DFT results

Task: estimate the DFT-r2SCAN result for intermetallic La8PtSn2 [#12].
Answer: interband ε2 (0.5 eV) 75, interband ε2 (0.75 eV) 53, interband ε2 (1 eV) 41, interband ε2 (1.25 eV) 33, interband ε2 (1.5 eV) 27 and interband ε2 (2 eV) 19

Task: estimate the DFT-r2SCAN result for Tl3NpBr2F6 [P-3m1].
Answer: site moments (Np) 1.78 μB

Task: estimate the DFT-r2SCAN result for the potassium lithium rhodium oxide KLi6RhO6 [#166].
Answer: permittivity at 633 nm (ε1) 3.8 and permittivity at 633 nm (ε2) 5.2

Q: What does r2SCAN+U give for the copper cobalt chromium oxide CuCoCrO4 [#91]?
A: The formation energy is -1.5 eV/atom.

Task: estimate the DFT-r2SCAN result for the magnesium ruthenium antimonide MgRuSb [#62].
Answer: calculated band gap with spin-orbit coupling 0.00 eV

Task: estimate the DFT-r2SCAN result for the strontium manganese copper phosphide Sr3Mn2Cu2P4 [#164].
Answer: largest spin moment within a sphere 3.86 μB

Q: What does r2SCAN+rVV10 give for Bi2SnTe4 [Cmcm]?
A: The electrons per atom (filled shells, Bi 6s) is 2.0, the band centre from the valence band top (filled shells, Bi 6s) is -10.75 eV, the electrons per atom (filled shells, Bi 6p) is 2.6, the electrons per atom (filled shells, Sn 5s) is 1.9, the band centre from the valence band top (filled shells, Sn 5s) is -5.96 eV and the electrons per atom (filled shells, Sn 5p) is 1.9.

Task: estimate the DFT-r2SCAN result for Lu6Ni2Sn [Immm].
Answer: interband ε2 (0.5 eV) 79, interband ε2 (0.75 eV) 50, interband ε2 (1 eV) 40, interband ε2 (1.25 eV) 28, interband ε2 (1.5 eV) 24 and interband ε2 (2 eV) 19

Task: estimate the r2SCAN+rVV10 result for the lanthanum aluminum antimonide La2AlSb4 [#115].
Answer: bulk modulus 60 GPa

Task: estimate the DFT-r2SCAN result for intermetallic Sr5Ag2Zn [#140].
Answer: log moment slope with log volume -1.38 and hydrostatic bulk modulus 22.9 GPa

Q: What does DFT-r2SCAN give for Zr4SbAsP2 [P-6m2]?
A: The resistivity times mean free path along worst axis is 65.1 ×10⁻¹⁶ Ω m².

Task: estimate the r2SCAN+rVV10 result for the cesium potassium indium bromide CsK2InBr6 [#146].
Answer: energy above hull 69 meV/atom, cohesive energy 3.00 eV/atom and density 3.45 g/cm³

Q: What does r2SCAN+U+rVV10 shifted to the HSE06 gap give for falottaite (MnC2O4·3H2O)?
A: The refractive index at 589 nm (along a) is 1.62, the refractive index at 589 nm (along b) is 1.51 and the refractive index at 589 nm (along c) is 1.52.

Task: estimate the DFT-r2SCAN result for intermetallic SrMg2Ir2 [#139].
Answer: mean Bader charge (Sr) 1.39 e, mean Bader charge (Mg) 1.50 e and mean Bader charge (Ir) -2.20 e

Task: estimate the DFT-r2SCAN result for the nickel silicide Ni25Si9 [#147].
Answer: electrons per atom (filled shells, Ni 3d) 8.9, band centre from the Fermi level (filled shells, Ni 3d) -2.12 eV, electrons per atom (filled shells, Si 3p) 3.2 and band centre from the Fermi level (filled shells, Si 3p) -4.87 eV

Q: What does r2SCAN shifted to the HSE06 gap give for KAcCr2O8 [P-3m1]?
A: The refractive index at 589 nm (across c) is 1.91 and the refractive index at 589 nm (along c) is 1.96.

Q: What does r2SCAN+U shifted to the HSE06 gap give for MgV3(P2O7)2 [#14]?
A: The refractive index at 589 nm (at 46° from a) is 1.75, the refractive index at 589 nm (at 24° from c) is 1.75 and the refractive index at 589 nm (along b) is 1.78.

Q: What does DFT-r2SCAN give for intermetallic Pd4Pt [#166]?
A: The absorption of a small sphere in water (400 to 700 nm) is 13 μm²/μm³ and the absorption of a small sphere in water (700 to 1350 nm) is 2.5 μm²/μm³.

Task: estimate the r2SCAN+rVV10 result for the rubidium thallium protactinium telluride RbTl2PaTe4 [#10].
Answer: distance to the next valence band 0.57 eV

Q: What does r2SCAN shifted to the HSE06 gap give for the silver technetium fluoride Ag2TcF6 [#136]?
A: The onset of direct absorption at 1 per μm is 4.13 eV, the calculated onset above band gap is 0.36 eV, the onset of direct absorption at 10 per μm is 4.30 eV, the direct absorption at 589 nm is 0.00 per μm and the efficiency of an ideal solar cell 0.5 μm thick by direct absorption is 0.0 %.

Q: What does DFT-r2SCAN give for V2FeSi [Ama2]?
A: The volume is 12 Å³/atom.

Task: estimate the DFT-r2SCAN result for intermetallic Sc2TiPd3 [#65].
Answer: absorption of a small sphere in water (400 to 700 nm) 23 μm²/μm³ and absorption of a small sphere in water (700 to 1350 nm) 6.2 μm²/μm³

Task: estimate the DFT-r2SCAN result for intermetallic La4AgAl [#11].
Answer: electrons per atom (filled shells, La 5d) 2.3, band centre from the Fermi level (filled shells, La 5d) -1.21 eV, electrons per atom (filled shells, La 4f) 0.1, band centre from the Fermi level (filled shells, La 4f) -0.91 eV, electrons per atom (filled shells, Ag 4d) 9.7 and band centre from the Fermi level (filled shells, Ag 4d) -5.08 eV

Q: What does DFT-r2SCAN give for BaSn(AsO4)2 [C2/m]?
A: The mean electron effective mass is 0.48 m_e.

Task: estimate the DFT-r2SCAN result for the terbium nickel arsenide Tb2NiAs2 [#194].
Answer: mean Bader charge (Tb) 1.68 e, mean Bader charge (Ni) -0.42 e and mean Bader charge (As) -1.46 e

Q: What does r2SCAN+rVV10 shifted to the HSE06 gap give for TlScGeI6 [#149]?
A: The onset of direct absorption at 1 per μm is 3.01 eV, the calculated onset above band gap is 0.16 eV, the onset of direct absorption at 10 per μm is 3.04 eV, the direct absorption at 589 nm is 0.00 per μm and the efficiency of an ideal solar cell 0.5 μm thick by direct absorption is 4.3 %.

Q: What does DFT-r2SCAN give for the sodium barium iridium fluoride NaBaIrF6 [#149]?
A: The hole mass (along c) is 36 m_e.

Q: What does DFT-r2SCAN give for intermetallic MgCrRh2 [#123]?
A: The net magnetic moment is 0.0 μB/atom.

Task: estimate the r2SCAN+rVV10 result for the 121Sb Mössbauer spectrum of Sb4O6I [C2/m].
Answer: mean isomer shift against InSb -2.84 mm/s

Q: What does r2SCAN shifted to the HSE06 gap give for the strontium lanthanum protactinium oxide Sr2LaPaO6 [#14]?
A: The onset of direct absorption at 1 per μm is 6.10 eV, the calculated onset above band gap is 0.68 eV, the onset of direct absorption at 10 per μm is 6.39 eV, the direct absorption at 589 nm is 0.00 per μm and the efficiency of an ideal solar cell 0.5 μm thick by direct absorption is 0.0 %.

Task: estimate the r2SCAN+rVV10 result for SiI2Br [#12].
Answer: hole mass (along b) 2.4 m_e, hole mass (at 4° from [101]) 2.4 m_e and hole mass (along [10−1]) 6.0 m_e

Task: estimate the DFT-r2SCAN result for ordered Ta0.5Nb0.5W [#216].
Answer: formation energy -0.1 eV/atom